First-principles data

tetragonal Ni1 Ru4 Y5 (P4/mmm), (101)-oriented surface, t_film = 13.2 Å by r2SCAN meta-GGA => surface energy 1.9 J/m2
I2 S2 Zr1, chlorine replacing iodine (ClI) in a sheet, substituted fraction x = 1/12 by HSE06 hybrid DFT => electron affinity 4.3 eV